With PBE, we obtain for the hafnium zirconium oxide HfZr₂O₆ in I4/mmm, tetragonal a computed smallest valence-to-conduction band gap at the same k-point of 3.664 eV. Calculations on ordered Ge₀.₅Si₀.₅C in P6₃mc, hexagonal (with the lattice vectors of TiSiC₂) with PBEsol yield a directional harmonic mean hole mass ⟨1/m_h*⟩⁻¹ of 0.752 m₀. Calculations on Al₇P₄As₂Sb in Cm, monoclinic with PBE (remark: doubtful: it includes the strain energy of another functional's geometry) yield a formation energy from the elements of -0.50 eV/atom. Calculations on LiPt4Au2Cd in Pmmm with PET-MAD-S 1.6 (machine-learned potential) (remark: without LO-TO splitting) yield a top zone-centre optical mode of 395 cm⁻¹.